Computed values

quartz (O$_{2}$Si) (P3$_{2}$21), interstitial Au atom, net spin 0 μB at charge +1 and 1 μB at charge 0 by HISS (remark: one charge is never the lowest (negative U); such barriers missed their lab check, and real ones can be far lower) -> Marcus-theory energy barrier to electron capture, initial charge +1 0.12 eV, Marcus barrier for valence-band hole capture by the 0 charge state 2.14 eV
zinc-blende Si$_{0.5}$Ge$_{0.5}$, Si-site Mn, an ordered alloy, net spin 3 μB at charge 0 and 4 μB at charge -1 by DFT-r2SCAN (remark: may be a broken-symmetry spin state; such barriers missed their lab check, and real ones can be far lower) -> Marcus-theory energy barrier to electron capture, initial charge 0 0.76 eV, Marcus barrier for valence-band hole capture by the -1 charge state 0.40 eV
monoclinic HfO$_{2}$, Hf-site Ir, net spin 1 μB at charge -4 and 0 μB at charge -5, in a metastable form at charge -5 by DFT-r2SCAN (remark: one charge is never the lowest (negative U); an unsure charge correction; the host also self-traps holes; such barriers missed their lab check, and real ones can be far lower) -> Marcus barrier for valence-band hole capture by the -5 charge state 2.22 eV
diamond cubic Si, Ti at a substitutional site, net spin 0 μB at charge 0 and 1 μB at charge -1 by DFT-HSE06 (remark: such barriers missed their lab check, and real ones can be far lower) -> Marcus-theory energy barrier to electron capture, initial charge 0 0.21 eV
4H-SiC (P63mc), interstitial Fe, net spin 2 μB at charge 0 and 1 μB at charge -1 by DD-r²SCAN (remark: such barriers missed their lab check, and real ones can be far lower) -> Marcus-theory energy barrier to electron capture, initial charge 0 0.04 eV
beta-N$_{4}$Si$_{3}$, interstitial Pt atom, net spin 1 μB at charge +1 and 0 μB at charge 0 by HISS (remark: other motions may carry the capture; the carrier changes its orbital on the way; one vibration describes it poorly; such barriers missed their lab check, and real ones can be far lower) -> Marcus-theory energy barrier to electron capture, initial charge +1 1.52 eV
wurtzite GaN, Ga-site Sr, net spin 2 μB at charge +1 and 1 μB at charge 0 by DD-r²SCAN (remark: the carrier changes its orbital on the way; such barriers missed their lab check, and real ones can be far lower) -> Marcus barrier for valence-band hole capture by the 0 charge state 0.00 eV
β-Ga$_{2}$O$_{3}$ (C2/m), Ga vacancy, on the Ga site with 4 O neighbours at a mean 1.84 Å, net spin 1 μB at charge -2 and 0 μB at charge -3, in a metastable form at charge -2 by HISS (remark: one charge is never the lowest (negative U); the carrier changes its orbital on the way; the host also self-traps holes; such barriers missed their lab check, and real ones can be far lower) -> Marcus barrier for valence-band hole capture by the -3 charge state 0.15 eV
wurtzite AlN (P63mc), C on N's site, net spin 1 μB at charge 0 and 0 μB at charge -1 by DFT-HSE06 (remark: this level is far from its measurements; such barriers missed their lab check, and real ones can be far lower) -> Marcus barrier for valence-band hole capture by the -1 charge state 0.25 eV
sinoite (N$_{2}$OSi$_{2}$), N vacancy, net spin 0 μB at charge +1 and 1 μB at charge 0 by HISS (remark: the same atoms are lower as another defect; such barriers missed their lab check, and real ones can be far lower) -> Marcus-theory energy barrier to electron capture, initial charge +1 1.01 eV, E$_{b}$,p (classical, CC diagram, q = 0 before capture) 1.18 eV, Marcus barrier for valence-band hole capture by the 0 charge state 0.70 eV